Simulation summary

Cu₃Nb₄O₁₃ (P-1) / r2SCAN / energy of formation -2.17 eV/atom
Ca₂BN₂(N₃) (P4/mmm) / r2SCAN / net moment 0.00 μB/atom